Computed values

compound; space group; case; functional; remark; result
an O vacancy near the interface of SiO2 on GaN(1-100); -; 0.7 Å into the amorphous SiO2 from interface 1, at a site bonded to 1 Ga + 1 Si; HSE06; "one site in one model; this method missed its lab check"; one third of the trace of the 69Ga hyperfine tensor A, atom with the most spin, charge state +1 4030.4 MHz
cubic MgZn3Se4; P-43m; La_Zn center, an ordered alloy; HSE06; this method missed its lab check; "highest stable defect charge state 1 e; q_min (lowest stable charge state) 0.00 e"
second transition state in the aqueous cleavage of the B-N bond of B(NH2)(OH)-NHB(NH2)2 (a cluster model of boron nitride) by water (helped by H3PO4); -; "3 further explicit waters, etchant at 1 mol/L, associative path; at this point: H transfer"; ωB97M-V/SMD//B3LYP-D4; -; "Wiberg bond order between the central B and the leaving N 0.81; partial charge on the central B from IAO population analysis 0.84 e; q_IAO(leaving N) -0.86 e"
polar orthorhombic HfO2 (space group Pca2_1) with 6.25% of the cations replaced by Si and 6.25% by Sn; -; stress-free, one quasi-random Hf28Si2Sn2O64 cell, uniform polarization reversal with the polar and spacer layers swapping roles; PBEsol; "not checked against measurements; the polar phase is strongly distorted"; "ferroelectric switching energy barrier 19.5 meV per formula unit; energy of the polarization-reversed state with respect to the starting state, for a fixed dopant arrangement -5.7 meV per formula unit; spontaneous polarisation along c, taken as half the switched charge 33.9 μC cm⁻²"
hexagonal GaN; -; In_Ga–v_N center, in its lowest form at each charge; DD-r2SCAN; not checked against measurements; "lowest principal value of the elastic dipole tensor for q = +1, EF = E_VBM (positive = expansive) 3.3 eV; second-largest principal value of the elastic dipole tensor Pij at q = +1 with the Fermi level at the valence band edge (positive sign for expansion) 6.7 eV; elastic dipole tensor, max. principal value (q = +1, EF at VBM, > 0 for expansion) 7.9 eV"
Hf0.5Zr0.5O2/SiO2/Si(001); -; "Hf atom (bonded to 6 O at 2.02 to 2.23 Å; 5.7 Å from the defect's centre; 4.8 Å into the amorphous Hf0.5Zr0.5O2 from the SiO2/Hf0.5Zr0.5O2 interface nearest the channel's upper face) at interstitial H (charge +1; 1.4 Å into the amorphous Hf0.5Zr0.5O2 from the SiO2/Hf0.5Zr0.5O2 interface nearest the channel's lower face) in a stack"; HSE06 ΔSCF; "atoms' shifts narrowly missed their lab check; one small model of the interface; a final state kept from drawing electrons into an empty level; the frozen core made Hf's shifts 21% too large in test molecules"; Hf 4f XPS peak shift toward higher binding energy from the average position inside the amorphous Hf0.5Zr0.5O2 before the defect is introduced 0.24 eV
Ge–F bond cleavage in Ge(OH)3-F by HF2⁻ in aqueous solution; -; 3 further explicit waters, etchant at 1 mol/L, associative path; ωB97M-V/C-PCM//B3LYP-D4; this method missed its lab check; "G_rel of the reactant complex (RC) at 25 °C, with the infinitely separated reactants set to zero 1.4 kJ/mol; ΔG at 25 °C from the separated reactants to the first transition state (Ge–F bond formation with hydrogen transfer) 8.8 kJ/mol; free energy of the adduct intermediate relative to the isolated reactants at 25 °C -20.7 kJ/mol; ΔG(separated reactants → TS2) for Ge–F bond cleavage with transfer of hydrogen at 25 °C 3.6 kJ/mol; relative Gibbs energy of the post-reaction complex (25 °C, separated reactants as zero) -20.9 kJ/mol"
monoclinic HfO2; P21/c; Ba on Hf's site next to N on O's site, in its lowest form at each charge; HSE06; not checked against measurements; "lowest principal value of the elastic dipole tensor for q = +3, EF = E_VBM (positive = expansive) 14.9 eV; second-largest principal value of the elastic dipole tensor Pij at q = +3 with the Fermi level at the valence band edge (positive sign for expansion) 25.7 eV; elastic dipole tensor, max. principal value (q = +3, EF at VBM, > 0 for expansion) 36.5 eV"
Sn at the symmetric Σ5 (310)[001] tilt GB in W (bcc); -; substituting for W, 3.15 solute atoms per nm²; PBEsol + SOC + Landauer transport; "the same calculation in r2SCAN missed its lab check on pure metals' clean boundaries; may not be converged"; "segregation-induced change in GB specific resistance 0.59 fΩ m²; RA 1.83 fΩ m²; mean probability of electron backscattering at the interface 59.7 %; Landauer–Büttiker conductance per unit area 0.3254 ×10¹⁵ S/m²"
hydroxylated monoclinic ZrO2(-111), with 4.5 bridging OH per nm²; -; "surface O atom (bonded to H and Zr, and to C of the adsorbate; 0.8 Å above the adsorbate-free surface's top heavy atom) beside intact adsorbed MeCHO, coverage 0.75 per nm²"; HSE06 ΔSCF on r2SCAN+rVV10 geometries; "its lab check passed, but had no case like this; a bond of the surface opens"; "O 1s BE (vs. E_vac of the adsorbate-free surface, one-point calibration to experiment) 537.79 eV; EB(O 1s) − EB(substrate O 1s) 3.16 eV"
gaseous SiCl3(hfac); -; name: trichloro(hexafluoroacetylacetonato)silane; G0W0@ωB97X-D3(BJ)//ωB97X-D3(BJ); -; "BE of occupied level 19 (levels counted from the highest, degeneracies grouped) 17.3 eV; BE of occupied level 20 (levels counted from the highest, degeneracies grouped) 17.4 eV; BE of occupied level 21 (levels counted from the highest, degeneracies grouped) 17.9 eV; BE of occupied level 22 (levels counted from the highest, degeneracies grouped) 18.9 eV"
IrAl; Pm-3m; Au migration by the vacancy mechanism, on Al's site, paired with a vacancy of Al; r2SCAN; "not checked against measurements; the ideal crystal is unstable in this method; activation energies built on it missed their lab check"; "migration energy for three-dimensional diffusion 2.42 eV; maximum saddle-point energy of the dopant-moving jumps, with the lowest dopant–vacancy pair as zero 2.42 eV"